Computed values

Calculations on tetragonal Cs2NbOF5 (space group I4mm) with DFT-r2SCAN yield a nearest-neighbour bond length d(Nb–O) of 1.76 Å, a nearest-neighbour bond length d(Nb–F) of 1.95 Å and a nearest-neighbour bond length d(Cs–F) of 3.19 Å.
Calculations on monoclinic Li2BaThBr8 (space group P2/m) with r2SCAN+rVV10 yield a nearest-neighbour bond length d(Li–Br) of 2.53 Å, a nearest-neighbour bond length d(Th–Br) of 2.78 Å and a nearest-neighbour bond length d(Ba–Br) of 3.12 Å.